crystal & space group & method & remark & result \\
\hline
Ba6O5F & C2/m & DFT-r2SCAN & - & resistivity times mean free path along worst axis 41.0 ×10⁻¹⁶ Ω m² \\
FeCuZn2 & R-3m & DFT-r2SCAN & - & permittivity at 633 nm (ε1) -9.4; permittivity at 633 nm (ε2) 16 \\
triclinic CrV$_3$S$_6$ & P$\bar{1}$ & DFT-r2SCAN & - & states at the Fermi level per eV per atom of its element (Cr 3d) 0.11; states at the Fermi level per eV per atom of its element (V 3d) 0.59; states at the Fermi level per eV per atom of its element (S 3p) 0.12 \\
tetragonal Pd$_7$BiSb$_2$ & I4/mmm & DFT-r2SCAN & - & resistivity times mean free path along worst axis 25.9 ×10⁻¹⁶ Ω m² \\
hexagonal Tm$_5$Tl$_3$ & P6$_3$/mcm & DFT-r2SCAN & 4f levels left out & theoretical band gap with spin-orbit coupling 0.00 eV \\
monoclinic indium tribromide & C2/m & DFT-HSE06 & - & theoretical band gap 3.7 eV \\
rhombohedral Ca$_{12}$P$_6$N & R$\bar{3}$ & r2SCAN+rVV10 & - & mean Bader basin volume (Ca) 16.3 Å³; mean Bader basin volume (P) 47.0 Å³; mean Bader basin volume (N) 27.7 Å³ \\
LiPbSbS3 & P21/m & DFT-r2SCAN & - & energy above hull 86 meV/atom; cohesive energy 3.30 eV/atom; density 5.01 g/cm³; formation energy with spin-orbit coupling -0.620 eV/atom \\
monoclinic ZnMnO(PO$_4$) & C2/c & r2SCAN+U & - & electron density of states mass 2.3 m_e; effective density of conduction states at 300 K 8.5e+19 per cm³; distance to the next conduction band of its spin 1.71 eV; hole mass 2.9 m_e; hole density of states mass 3.5 m_e; effective density of valence states at 300 K 1.7e+20 per cm³ \\
Sc2ZrIr2 & P-3m1 & DFT-r2SCAN & - & volume 20 Å³ per atom \\
tetragonal YInWO$_6$ & P4$_2$nm & r2SCAN shifted to the HSE06 gap & - & refractive index at 589 nm (across c) 2.16; refractive index at 589 nm (along c) 2.24 \\
monoclinic CuH$_{10}$C$_{10}$P$_2$O$_2$I & C2 & r2SCAN+rVV10 & - & quadrupole coupling size (I) 245 MHz; highest NQR line (I) 69.9 MHz \\
Na4HgI4 & I4/m & r2SCAN+rVV10 shifted to the HSE06 gap & - & onset of direct absorption at 1 per μm 4.59 eV; theoretical onset above band gap 0.01 eV; onset of direct absorption at 10 per μm 4.78 eV; direct absorption at 589 nm 0.00 per μm; efficiency of an ideal solar cell 0.5 μm thick by direct absorption 0.0 % \\
rhombohedral NaAcPo$_2$ & R$\bar{3}$m & r2SCAN+rVV10 & - & electron density of states mass 1.1 m_e; effective density of conduction states at 300 K 3e+19 per cm³; distance to the next conduction band 1.73 eV; hole mass 0.73 m_e; hole density of states mass 1.5 m_e; effective density of valence states at 300 K 4.6e+19 per cm³ \\
triclinic Mn$_3$Fe$_2$Sn(PO$_4$)$_6$ & P1 & r2SCAN+U & - & sizes of spin moments (with spin-orbit coupling, Fe) 3.48 μB; net spin moment (with spin-orbit coupling) 5.00 μB per formula unit \\
Rb3KAu6S5 & P31m & r2SCAN+rVV10 & - & theoretical band gap 2.3 eV \\